Simulation summary

PBE run on Li2SbNbO6 in R-3, +1.5% uniaxial strain along [0001] finished: atomic volume = 11 Å^3/atom
PBE run on niobium ditelluride, two-dimensional structure finished: cell parameter a = 3.697 angstrom, mean nearest-neighbor separation = 2.820 angstrom, distance between the outermost atomic planes = 3.685 angstrom, minimum first-shell distance around Nb = 2.820 angstrom, longest Nb bond length in the first coordination shell = 2.820 angstrom
PBEsol run on GeSi3 in Pmm2, #25, at 3 GPa finished: cell parameter a = 3.850 angstrom, cell parameter along the b axis = 11.55 angstrom, lattice parameter c = 5.428 angstrom, ρ = 3.237 g/cm³, mean nearest-neighbor separation = 2.342 angstrom, minimum first-shell distance around Si = 2.327 angstrom
PBEsol run on In4Ga3P6As in Cm, +2.25% shear strain between [010] and [100] finished: total energy per atom referenced to zero strain = 1.783 meV per atom, shearing stress (τ) = 1.087 GPa
PBE run on MgY in Pm-3m, #221, on the lattice of YZn finished: B0 = 74 GPa
MACE-MPA-0 (machine-learned potential) run on CeEu3O4 in Amm2, #38, at 15 GPa finished: atomic volume = 18 Å^3/atom
PET-OMAD-S (machine-learned potential) run on GaAlPSb in Pmm2 finished: B0 = 63 GPa
PBE run on NiCr3B2C in Cmcm, #63 finished: net magnetization = 0.0 μB per atom
PBEsol run on TaNbP2 in Cm, +0.8% biaxial strain in the (010) plane finished: total energy per atom referenced to zero strain = 2.100 meV per atom, avg. in-plane stress (+ = tension) = 2.686 GPa
PET-OMAD-S (machine-learned potential) run on L12 ScPd3 in Pm-3m finished: formation energy from the elements = -0.9 eV atom⁻¹
PBE run on SnCd2MgO4 in P3m1, #156 finished: atomic volume = 16 Å^3/atom
SevenNet-l3i5 (machine-learned potential) run on Ni3SSe2 in P3m1, #156 finished: atomic volume = 17 Å^3/atom
PBEsol run on Ga3InO6 in Cm, #8, at 3 GPa (remark: doubtful) finished: directional harmonic mean hole mass ⟨1/mh*⟩⁻¹ = 0.831 mₑ
PBE run on Al2Ga in I4/mmm, #139, -1.6% uniaxial strain along [100] (remark: doubtful: the k-mesh, or the interpolation on it, may be too coarse) finished: density of states N(E) averaged over approximately EF ± 0.2 eV = 0.342 states/eV per atom, mean Fermi speed = 13.22 10⁵ m/s
PBE+D3(BJ) run on hafnium ditelluride in P-3m1, #164, +2.4% uniaxial strain along [0001] finished: cell parameter a = 3.871 angstrom, lattice parameter c = 6.717 angstrom, ρ = 8.261 g/cm³, mean nearest-neighbor separation = 2.873 angstrom, minimum first-shell distance around Hf = 2.873 angstrom, longest Hf bond length in the first coordination shell = 2.873 angstrom [observed: unstrained HfTe2 (CdI2 type, P-3m1): a = 3.951, c = 6.659 Å]
LDA run on MgZnO2 in C2/m, -2.4% uniaxial strain along [100] finished: calculated Eg = 2.2 eV [observed: Mg0.5Zn0.5O (alloy): band gap = 4.5 eV (film, metastable solid solution)]
PBE run on CuNi3 in I4/mmm, #139 finished: (ρλ)_avg over directions = 7.929 10⁻¹⁶ Ω m², basal-plane resistivity scaling figure of merit (ρ0λ) = 7.498 10⁻¹⁶ Ω m², c-axis resistivity–mean free path product = 8.961 10⁻¹⁶ Ω m²
PET-OMat-S (machine-learned potential) run on Pt2GeSi in Pmn21, #31, -1.5% uniaxial strain along [010] finished: atomic volume = 16 Å^3/atom
PBEsol run on Hf3Sr2BaO9 in P-3m1, #164, on the lattice of BaSr2Ti3O9 finished: effective mass of electrons = 0.41 mₑ
rVV10 run on Sn3WTe8 in P-6m2, #187, on the lattice of WMo3Te8 finished: density of states N(E) averaged over approximately EF ± 0.4 eV = 0.605 states/eV per atom
SCAN run on SnSi3C2Ge2 in Amm2, #38, at 6 GPa finished: density of states N(E) averaged over approximately EF ± 0.2 eV = 0.191 states/eV per atom
PET-OMat-S (machine-learned potential) run on BiAlPAs in Cc finished: formation energy from the elements = -0.1 eV atom⁻¹
PBE run on Ti2HfSr3O9 in P4/mmm, #123, at 16 GPa finished: cell parameter a = 3.919 angstrom, lattice parameter c = 11.66 angstrom, ρ = 6.317 g/cm³, mean nearest-neighbor separation = 2.087 angstrom, minimum first-shell distance around O = 1.885 angstrom, longest O bond length in the first coordination shell = 2.047 angstrom
LDA run on Zr2Ag in I4/mmm, #139 finished: density of states N(E) averaged over approximately EF ± 0.2 eV = 0.660 states/eV per atom, mean Fermi speed = 4.139 10⁵ m/s